[DFT (PBE)] PbCd3Se2Te2 [Pm], -2.4% biaxial strain in the (010) plane, other dimensions held: strain-induced change in total energy = 8.943 meV atom⁻¹, average in-plane stress (σ_xx + σ_yy)/2 (tensile > 0) = -1.559 GPa
[PET-OMat-S (machine-learned potential)] MnTe [No. 194], +1.2% biaxial strain in the (0001) plane (remark: doubtful: it relaxed to a cell whose proportions differ from the given one's by over 8%): strain-induced change in total energy = 2.180 meV atom⁻¹, average in-plane stress (σ_xx + σ_yy)/2 (tensile > 0) = 1.216 GPa
[vdW-DF-cx] ordered Hf0.5Ti0.5SiC2 [No. 156], -3% biaxial strain in the (0001) plane: strain-induced change in total energy = 27.58 meV atom⁻¹, average in-plane stress (σ_xx + σ_yy)/2 (tensile > 0) = -12.46 GPa
[MACE-MPA-0 (machine-learned potential)] rhombohedral Al4C3, +1.2% uniaxial strain along [1-100]: strain-induced change in total energy = 1.083 meV atom⁻¹, axial stress under uniaxial loading (tensile positive) = 2.472 GPa
[GFN1-xTB (tight binding)] ordered Si0.5Ge0.5 [No. 187], +2.4% biaxial strain in the (10-10) plane, other dimensions held: strain-induced change in total energy = 14.11 meV atom⁻¹, average in-plane stress (σ_xx + σ_yy)/2 (tensile > 0) = 3.798 GPa
[EAM (force field)] 4H-Ag [P63/mmc], +4.5% shear strain between [0001] and [11-20]: strain-induced change in total energy = 2.509 meV atom⁻¹, shear stress σ_s = 1.025 GPa
[PET-MAD-S 1.6 (machine-learned potential)] HfTiN [Cmmm], -1.5% biaxial strain in the (001) plane: strain-induced change in total energy = 7.622 meV atom⁻¹, average in-plane stress (σ_xx + σ_yy)/2 (tensile > 0) = -6.097 GPa
[PET-OMat-S (machine-learned potential)] Sn2NiAg5 [No. 59], -0.8% biaxial strain in the (100) plane: strain-induced change in total energy = 0.723 meV atom⁻¹, average in-plane stress (σ_xx + σ_yy)/2 (tensile > 0) = -0.776 GPa
[PET-OMAD-S (machine-learned potential)] Sn4PbS5 [No. 139], +1.5% biaxial strain in the (001) plane, other dimensions held: strain-induced change in total energy = 5.121 meV atom⁻¹, average in-plane stress (σ_xx + σ_yy)/2 (tensile > 0) = 2.143 GPa
[DFT (PBE)] CeSrO3 [No. 156], +2.4% biaxial strain in the (0001) plane, other dimensions held: strain-induced change in total energy = 14.28 meV atom⁻¹, average in-plane stress (σ_xx + σ_yy)/2 (tensile > 0) = 6.098 GPa
[DFT (PBEsol)] FeRuS4 [No. 10], +0.5% biaxial strain in the (010) plane: strain-induced change in total energy = 0.703 meV atom⁻¹, average in-plane stress (σ_xx + σ_yy)/2 (tensile > 0) = 1.763 GPa
[PET-OMat-S (machine-learned potential)] Ru6LaDyC4 [No. 191], +1.2% biaxial strain in the (11-20) plane: strain-induced change in total energy = 5.615 meV atom⁻¹, average in-plane stress (σ_xx + σ_yy)/2 (tensile > 0) = 5.687 GPa
[PET-MAD-S 1.6 (machine-learned potential)] ordered Sn0.5Ge0.5O2 [No. 13], +1% biaxial strain in the (001) plane: strain-induced change in total energy = 2.481 meV atom⁻¹, average in-plane stress (σ_xx + σ_yy)/2 (tensile > 0) = 3.686 GPa
[PET-OMAD-S (machine-learned potential)] Zn3In2Si3N8 [Pm], -1.5% uniaxial strain along [100], other dimensions held: strain-induced change in total energy = 2.191 meV atom⁻¹, axial stress under uniaxial loading (tensile positive) = -4.091 GPa
[SevenNet-0 (machine-learned potential)] HfGeO4 [Cmmm], +2% biaxial strain in the (001) plane: strain-induced change in total energy = 9.537 meV atom⁻¹, average in-plane stress (σ_xx + σ_yy)/2 (tensile > 0) = 6.562 GPa
[DFT (PBEsol)] YCl3, sheet, +1.5% biaxial strain in its plane: strain-induced change in total energy = 0.885 meV atom⁻¹, mean normal membrane stress (tension positive) = 0.364 N/m
[DFT-LDA] ZrSi5N8 [I-4], +1.5% biaxial strain in the (001) plane, other dimensions held (remark: doubtful): strain-induced change in total energy = 7.675 meV atom⁻¹
[PET-OMat-S+D3(BJ) (machine-learned potential)] CaH4ZnO4, sheet, +0.5% biaxial strain in its plane: strain-induced change in total energy = 0.211 meV atom⁻¹, mean normal membrane stress (tension positive) = 0.341 N/m
[DFT-LDA] CuLiBr2, two-dimensional (2D) nanosheet, +1% uniaxial strain in its plane, at right angles to a shortest lattice vector: strain-induced change in total energy = 0.083 meV atom⁻¹, 2D uniaxial stress σ (positive in tension) = 0.214 N/m
[DFT (PBEsol)] Cu2InGaSe4 [I-4], +3% biaxial strain in the (100) plane: strain-induced change in total energy = 8.536 meV atom⁻¹, average in-plane stress (σ_xx + σ_yy)/2 (tensile > 0) = 2.006 GPa
[SevenNet-0 (machine-learned potential)] ordered In0.8Ga0.2P0.6Sb0.4 [No. 160], -1.5% biaxial strain in the (11-20) plane: strain-induced change in total energy = 2.930 meV atom⁻¹, average in-plane stress (σ_xx + σ_yy)/2 (tensile > 0) = -1.071 GPa
[MEAM (force field)] Co3Cu2 [P-3m1], +3.6% uniaxial strain along [0001], other dimensions held: strain-induced change in total energy = 12.24 meV atom⁻¹, axial stress under uniaxial loading (tensile positive) = 9.158 GPa
[PET-OMAD-S (machine-learned potential)] Cd3S2Se [No. 156], -1% biaxial strain in the (10-10) plane: strain-induced change in total energy = 1.184 meV atom⁻¹, average in-plane stress (σ_xx + σ_yy)/2 (tensile > 0) = -0.739 GPa
[SevenNet-l3i5 (machine-learned potential)] MoRe3S4Te4 [R3m], +3% biaxial strain in the (0001) plane: strain-induced change in total energy = 8.222 meV atom⁻¹, average in-plane stress (σ_xx + σ_yy)/2 (tensile > 0) = 1.939 GPa
[DFT (PBEsol)] theta-Al2O3, +1% uniaxial strain along [010], other dimensions held: strain-induced change in total energy = 1.087 meV atom⁻¹, axial stress under uniaxial loading (tensile positive) = 3.651 GPa
[r2SCAN meta-GGA] ordered K0.5Na0.5GaTe2 [No. 97], +2% uniaxial strain along [110]: strain-induced change in total energy = 1.309 meV atom⁻¹, axial stress under uniaxial loading (tensile positive) = 0.664 GPa
[PET-MAD-S 1.6 (machine-learned potential)] Ag2ZnSnS4 [I-42m], -0.75% biaxial strain in the (110) plane: strain-induced change in total energy = 0.760 meV atom⁻¹, average in-plane stress (σ_xx + σ_yy)/2 (tensile > 0) = -0.720 GPa
[DFT (PBE)] ordered Sn0.4Ge0.6Se0.6Te0.4 [No. 160], +2.4% uniaxial strain along [010]: strain-induced change in total energy = 2.609 meV atom⁻¹, axial stress under uniaxial loading (tensile positive) = 1.290 GPa
[MACE-MPA-0 (machine-learned potential)] WHfO5 [No. 5], +3.6% biaxial strain in the (100) plane: strain-induced change in total energy = 22.07 meV atom⁻¹, average in-plane stress (σ_xx + σ_yy)/2 (tensile > 0) = 7.041 GPa
[DFT (PBEsol)] SnPb2SSe2 [No. 71], +1.5% uniaxial strain along [100], other dimensions held: strain-induced change in total energy = 1.704 meV atom⁻¹, axial stress under uniaxial loading (tensile positive) = 1.365 GPa
[PET-OMat-S (machine-learned potential)] VSrEuO4 [No. 107], +1% uniaxial strain along [100]: strain-induced change in total energy = 0.371 meV atom⁻¹, axial stress under uniaxial loading (tensile positive) = 0.744 GPa
[DFT (PBEsol)] InGa2AlO6 [R3], -1% uniaxial strain along [11-20]: strain-induced change in total energy = 0.921 meV atom⁻¹, axial stress under uniaxial loading (tensile positive) = -2.691 GPa